Simulation summary

CsDyCdTe3 (Cmcm) | r2SCAN and r2SCAN+rVV10 | ion-clamped dielectric constant 6.10 | ε_ion 5.69 | optical refractive index 2.47 | birefringence Δn 0.414 | reflectance in the transparent region below the gap 0.179 | electronic polarizability 33.2 Å³ per formula unit
trigonal Ba3ZrTi2O9 (P-3m1) | r2SCAN meta-GGA (remark: has imaginary modes) | ion-clamped dielectric constant 5.41 | optical refractive index 2.33 | birefringence Δn 0.005 | reflectance in the transparent region below the gap 0.159 | electronic polarizability 28.6 Å³ per formula unit | highest polar LO phonon frequency 743 1/cm
monoclinic Sr3La3Zn2RuO12 (Cm) | r2SCAN and PBEsol+U (remark: has imaginary modes) | ion-clamped dielectric constant 5.50 | optical refractive index 2.35 | birefringence Δn 0.072 | reflectance in the transparent region below the gap 0.162 | electronic polarizability 41.8 Å³ per formula unit | highest polar LO phonon frequency 762 1/cm
triclinic NaAgZr2F11 (P-1) | HSE06 hybrid DFT | ion-clamped dielectric constant 2.26 | optical refractive index 1.50 | birefringence Δn 0.074 | reflectance in the transparent region below the gap 0.041 | electronic polarizability 15.9 Å³ per formula unit
SrCaAl4O8 (Imm2) | r2SCAN meta-GGA | ion-clamped dielectric constant 2.84 | ε_ion 8.07 | optical refractive index 1.69 | birefringence Δn 0.018 | reflectance in the transparent region below the gap 0.065 | electronic polarizability 16.2 Å³ per formula unit
cubic Sr3GeO5 (P-43m) | HSE06 hybrid DFT | ion-clamped dielectric constant 3.07 | optical refractive index 1.75 | birefringence Δn 0.000 | reflectance in the transparent region below the gap 0.075 | electronic polarizability 14.5 Å³ per formula unit
ferruccite (NaBF4) (Cmcm) | r2SCAN meta-GGA | ion-clamped dielectric constant 1.75 | ε_ion 2.34 | optical refractive index 1.32 | birefringence Δn 0.007 | reflectance in the transparent region below the gap 0.019 | electronic polarizability 3.34 Å³ per formula unit [observed: refractive index 1.3012 (orthorhombic, at 589 nm, middle principal value)]
rhombohedral FeAl(BO3)2 (R-3) | HSE06 hybrid DFT | ion-clamped dielectric constant 3.64 | optical refractive index 1.91 | birefringence Δn 0.089 | reflectance in the transparent region below the gap 0.098 | electronic polarizability 9.46 Å³ per formula unit